Calculations on I4/mmm In(101) on I41/amd HfSiO4(100) with r2SCAN+rVV10 with HSE06 band edges (remark: this method failed a lab check: a barrier's change between two metals on one substrate) yield a φ_Bn of 2.28 eV and a φ_Bp of 5.01 eV.
With r2SCAN+rVV10 with HSE06 band edges, we obtain for R-3m Ti5Al2C3(0001) on P-3m1 BaMg2As2(0001) (remark: this method failed a lab check: a barrier's change between two metals on one substrate) a φ_Bn of 0.145 eV and a φ_Bp of 1.43 eV.
Calculations on Fm-3m Co2FeAl(100) on Fm-3m NaCl(100) with r2SCAN+rVV10 (remark: this method failed a lab check: work of separation) yield a W_sep of 0.471 J/m2.
Calculations on Fm-3m SrF2(111) on P-3m1 SrZn2P2(0001) with r2SCAN+rVV10 yield a W_sep of 0.899 J/m2, a minimum interfacial distance of 2.13 Å and an interface dipole of -1.37 eV.
Calculations on the W(110) (Im-3m)/InVO₄(001) (Cmcm) interface with r2SCAN+rVV10 (remark: this method failed a lab check: work of separation) yield a W_sep of 2.10 J/m2.
With r2SCAN+rVV10, we obtain for Pd(001)/quartz-type SiO₂(0001) (remark: this method failed a lab check: a work of adhesion's change between two substrates) a W_sep of 0.410 J/m2, an adhesion work (no more than twice the surface energy of the metal) of 0.414 J/m2 and a Young–Dupré contact angle of 143 deg.
Calculations on I41/amd TiO2(112) on P-4m2 Ga2AsP(001) [zincblende (100)] with r2SCAN+rVV10 yield a W_sep of 0.872 J/m2, a minimum interfacial distance of 1.86 Å and an interface dipole of 0.616 eV.
Calculations on a-AlO₁.₀₉N₀.₂₇ in contact with 4H-SiC with r2SCAN with hybrid band edges (remark: a learned potential made the glass) yield a hole injection barrier of 2.19 eV.
With r²SCAN, we obtain for a Sc/GaAs(110) Schottky junction an interface energy of -2.79 J/m2.
Calculations on the ZnO(11-20) (P6₃mc)/FeS₂(100) (Pa-3) interface with r2SCAN+rVV10 yield a W_sep of 1.90 J/m2, a minimum interfacial distance of 2.16 Å and an interface dipole of -0.153 eV.
With r2SCAN+rVV10 with HSE06 band edges, we obtain for V(110)/BeAl₂O₄(100) a φ_Bn of 4.07 eV.
With r²SCAN, we obtain for Os₃ScTiZr (I4/mmm) a formation energy per atom of -0.62 eV per atom.